r²SCAN run on Al₇Cu (P1, no. 1), neutral interstitial C (Cᵢ), 32-atom cell finished: D(E) averaged from about 0.4 eV below to about 0.4 eV above E_F = 0.344 states/eV per atom
PBEsol+SOC run on AlTa₄C₃ MAX phase finished: D(E) averaged from about 0.4 eV below to about 0.4 eV above E_F = 0.300 states/eV per atom